{"compound": "GdCrS3", "space_group": "Pnma", "method": "r²SCAN", "modulus of the chromium nuclear quadrupole coupling e²Qq/h [MHz]": 7.75, "highest nuclear quadrupole resonance frequency of chromium [MHz]": 4.15}
{"compound": "BiOsSe", "space_group": "P21/c", "method": "r²SCAN", "energy separation between the two highest valence bands [eV]": 0.01}
{"compound": "orthorhombic Au2IrLa5", "space_group": "Pbam", "method": "r²SCAN", "⟨q_Bader⟩(La) [e]": 1.18, "⟨q_Bader⟩(Ir) [e]": -2.09, "⟨q_Bader⟩(Au) [e]": -1.89}
{"compound": "BaAgAu4In2", "space_group": "R-3m", "method": "r²SCAN", "E_form [eV/atom]": -0.40}
{"compound": "MnYb2S4 thiospinel", "method": "r²SCAN", "abs. cross section per particle volume (small sphere in water, 400–700 nm) [μm²/μm³]": 3.3, "abs. cross section per particle volume (small sphere in water, 700–1350 nm) [μm²/μm³]": 9.2}
{"compound": "monoclinic IrScCl6", "space_group": "C2", "method": "HSE06", "calculated E_gap [eV]": 3.61}
{"compound": "triclinic C15H15ClN2O3", "space_group": "P-1", "method": "r2SCAN+rVV10 shifted to the HSE06 gap", "n(0)": 1.73, "optical permittivity ε_opt": 3.00, "refractive index at a wavelength of 589 nm": 1.78, "Δn (long-wavelength limit)": 0.250, "birefringence value (Δn) at λ = 589 nm": 0.310, "Abbe coefficient": 20}
{"compound": "FeAuBr5", "space_group": "C2/c", "method": "r2SCAN+U+rVV10", "⟨q_Bader⟩(Fe) [e]": 1.40, "⟨q_Bader⟩(Au) [e]": 0.47, "⟨q_Bader⟩(Br) [e]": -0.37}
{"compound": "BaPbHgO2Br2", "space_group": "Cm", "method": "r2SCAN+rVV10", "shortest Hg–O distance [Å]": 2.02, "shortest Pb–O distance [Å]": 2.29, "shortest Ba–O distance [Å]": 2.61, "shortest Hg–Br distance [Å]": 3.24}
{"compound": "orthorhombic Ga6Mn2Zr3", "space_group": "Pmmn", "method": "r²SCAN", "elastic modulus c44 [GPa]": 62.2, "elastic modulus c55 [GPa]": 77.5, "elastic modulus c66 [GPa]": 76.0}
{"compound": "SrPd2Al3", "space_group": "Cmcm", "method": "r²SCAN", "modulus of the palladium nuclear quadrupole coupling e²Qq/h [MHz]": 101, "highest nuclear quadrupole resonance frequency of palladium [MHz]": 29.5}
{"compound": "triclinic C10H14MnN4O8", "space_group": "P-1", "method": "r2SCAN+rVV10 shifted to the HSE06 gap", "n(0)": 1.69, "optical permittivity ε_opt": 2.84, "refractive index at a wavelength of 589 nm": 1.72, "Δn (long-wavelength limit)": 0.333, "birefringence value (Δn) at λ = 589 nm": 0.361, "photon energy at which the direct absorption coefficient reaches 1 μm⁻¹ [eV]": 2.73}
{"compound": "LiY4AgO8", "space_group": "Cmmm", "method": "r²SCAN", "distance to the convex hull [meV per atom]": 51, "cohesion energy [eV/atom]": 6.10, "volumetric mass density [g/cm^3]": 5.67}
{"compound": "tetragonal Nb2BaK2O7", "space_group": "I4/mmm", "method": "r²SCAN", "bulk modulus K [GPa]": 106}
{"compound": "rhombohedral CsZn2BO3Cl2", "space_group": "R32", "method": "r²SCAN", "dE_g/dP [meV/GPa]": 72.0, "calculated ∂Eg/∂(ln V) [eV]": -2.22, "calculated volume deformation potential of the minimum direct band gap [eV]": -1.86, "bulk modulus [GPa]": 30.9}
{"compound": "La3Pd2PtSn3", "space_group": "P-62m", "method": "r²SCAN", "EFG Vzz (La) [×10²¹ V/m²]": 3.40, "EFG asymmetry parameter η at the La site": 0.70, "modulus of the lanthanum nuclear quadrupole coupling e²Qq/h [MHz]": 16.9, "highest nuclear quadrupole resonance frequency of lanthanum [MHz]": 3.43, "EFG Vzz (Pd) [×10²¹ V/m²]": 15.9, "EFG asymmetry parameter η at the Pd site": 0.00}
{"compound": "K4Np3PuSe8", "space_group": "R-3m", "method": "r2SCAN+rVV10", "E_form [eV/atom]": -1.82}
{"compound": "tetragonal TaBa2O4", "space_group": "I4/mmm", "method": "r²SCAN", "Ba 5p PDOS per atom integrated over occupied states": 5.9, "DOS-weighted average of E − EF over occupied Ba 5p states [eV]": -14.80, "Ta 5d PDOS per atom integrated over occupied states": 2.6, "DOS-weighted average of E − EF over occupied Ta 5d states [eV]": -6.12, "O 2p PDOS per atom integrated over occupied states": 5.1, "DOS-weighted average of E − EF over occupied O 2p states [eV]": -6.06}
{"compound": "cubic Ag3GeO4", "space_group": "P-43n", "method": "r²SCAN", "Ag local moment [μB]": 0.16, "O local moment [μB]": 0.12}
{"compound": "Ti4OS8Cl6", "space_group": "C2/c", "method": "r2SCAN+rVV10", "shortest Ti–O distance [Å]": 2.01, "nearest-neighbour spacing d(S–S) [Å]": 2.04, "shortest Ti–Cl distance [Å]": 2.21}
{"compound": "triclinic C32H28Br2CuN4", "space_group": "P-1", "method": "r2SCAN+rVV10", "average Bader volume of N [Å3]": 11.3, "average Bader volume of H [Å3]": 6.4, "average Bader volume of Cu [Å3]": 12.4, "average Bader volume of C [Å3]": 10.7, "average Bader volume of Br [Å3]": 38.5}
{"compound": "hexagonal MgFrBr3", "space_group": "P63/mmc", "method": "r2SCAN+rVV10", "effective mass of electrons [m0]": 0.29}
{"compound": "tetragonal SnRh4TiMg2", "space_group": "P4/mmm", "system": "119Sn nuclear gamma resonance (NGR) spectrum", "method": "r²SCAN", "δIS (Sn, rel. to CaSnO3 or SnO2) [mm/s]": 1.25, "Mössbauer quadrupole splitting of tin [mm/s]": -0.01, "EFG Vzz (Sn) [×10²¹ V/m²]": 0.133, "EFG asymmetry parameter η at the Sn site": 0.00}
{"compound": "orthorhombic AlGa2Mo12Si", "space_group": "Pmmm", "method": "r²SCAN", "E_form [eV/atom]": -0.24}